Simulation summary

- Fe3Co2 (space group Fmmm), ε_biax = +2.25% in the (001) plane: DFT (PBEsol) maximum first-shell Co–neighbour separation r_max 2.469 angstrom, strain perpendicular to the (001) plane -1.656 %
- In3Ga2AlAs6 (space group P3m1): TPSS (remark: doubtful: the gap is so narrow that the bands may be crossed or inverted) calculated band gap 0.1 eV
- FeNiGe2O6 (space group R-3): DFT (PBE) (remark: not the ground state; doubtful) net magnetization 0.6 μB per atom
- SbO2 (space group I4_1/amd): r2SCAN meta-GGA ρ_calc 5.557 g/cc, mean distance to the closest neighbouring atom 2.128 angstrom, cell parameter a 4.104 angstrom, lattice parameter c 10.91 angstrom, minimum nearest-neighbour distance for Sb 2.128 angstrom [measured: SbO2 (orthorhombic, Pna21): density = 6.64 g/cm³ (298 K)]
- 2H-SnS2, ε_biax = -2.4% in the (0001) plane: HSE06 hybrid DFT calculated minimum vertical band gap 2.686 eV [measured: unstrained SnS2 (CdI2 type, P-3m1): smallest direct gap = 2.88 eV (single crystal, forbidden direct transitions, optical absorption)]
- Hf2Zr2C3N (space group R3m): MACE-MPA-0 (machine-learned potential) volume per atom 13 Å^3/atom
- Ti3TaAl8 (space group Imm2): EAM (force field) (remark: without LO-TO splitting) maximum zone-center phonon frequency (no LO-TO splitting) 284 cm^-1
- PtNiSi2 (space group P4mm), uniaxial strain ε = +2% along [100]: DFT (PBEsol) volume per atom 13 Å^3/atom
- 4H-CdTe: PBE0 calculated minimum vertical band gap 2.277 eV [measured: CdTe (zinc blende, F-43m): band gap = 1.5 eV]
- ZnSnO2 (space group Pm), +1.5% biaxial strain in the (001) plane, other dimensions held: DFT (PBE) E_strained − E_unstrained 2.851 meV per atom, average in-plane stress (tensile positive) 2.149 GPa
- full-Heusler TiFe2Sn, ε_biax = -0.5% in the (001) plane: DFT (PBEsol) E_strained − E_unstrained 1.048 meV per atom, average in-plane stress (tensile positive) -1.997 GPa
- SrEuAl8 (space group Cmmm): PET-OMat-S (machine-learned potential) minimum optical phonon frequency ω_min at the Γ point (imaginary modes negative) 66.86 cm^-1
- Pb2TiNbO6 (space group P4/mmm): SevenNet-0 (machine-learned potential) volume per atom 13 Å^3/atom
- Y3Si6N11 (space group P4bm): r²SCANh calculated minimum vertical band gap 4.303 eV
- SnGe2Si3N8 (space group Pm), -3% uniaxial strain along [100]: HSE06@PBE calculated band gap 4.0 eV
- SrHfO3 (space group Imma), +1.5% biaxial strain in the (001) plane: DFT (PBE) maximum first-shell O–neighbour separation r_max 2.126 angstrom, strain perpendicular to the (001) plane -0.965 %
- ScInN2 (space group P4/mmm): DFT (PBE) ρ_calc 6.317 g/cc, mean distance to the closest neighbouring atom 2.302 angstrom
- Al3GaP4 (space group P-43m): DFT (PBEsol) average electron effective mass 0.62 m₀
- VNbO4 (space group Cmmm), +2.4% uniaxial strain along [100], other dimensions held: DFT (PBEsol) D(E) averaged from about 0.2 eV below to about 0.2 eV above EF 0.537 states/eV per atom, spin polarization near EF 81.61 %, largest atomic spin magnetic moment 1.491 μB, E_strained − E_unstrained 9.384 meV per atom, axial stress under uniaxial loading (tensile positive) 11.88 GPa
- Ti2VWSi8 (space group C222), -3% biaxial strain parallel to (001), zero out-of-plane strain: DFT (PBE) calculated band gap 0.0 eV
- KScNb2O6 (space group P4/mmm): DFT (PBE) D(E) averaged from about 0.2 eV below to about 0.2 eV above EF 0.512 states/eV per atom, Voigt–Reuss–Hill shear modulus 47.52 GPa, Hill Young's modulus EH 131.1 GPa, elastic tensor component C11 327.0 GPa, elastic tensor component C12 109.4 GPa, elastic tensor component C13 88.26 GPa
- Sc6SSe4Te4, 2D sheet: LAK (remark: doubtful) electron affinity (EA) 4.8 eV
- γ-MoC: r2SCAN meta-GGA D(E) averaged from about 0.2 eV below to about 0.2 eV above EF 0.196 states/eV per atom, average band velocity magnitude at EF 5.791 10⁵ m/s
- Sc4InB2N7 (space group Cm), ε_biax = -1% in the (001) plane: DFT (PBE) average electron effective mass 0.60 m₀